r²SCAN predicts that an ordered alloy with Pt on 1 of 16 Cu sites in Cu in Fm-3m (neutral Cu15Pt cell of symmetry Im-3m, in tension along [110], other stresses relaxed) has an interatomic distance for the most elongated Cu–Cu neighbor pair under 8.8% tensile strain of 2.800 Å and an interatomic distance for the most elongated Cu–Cu neighbor pair under 10% tensile strain of 2.842 Å.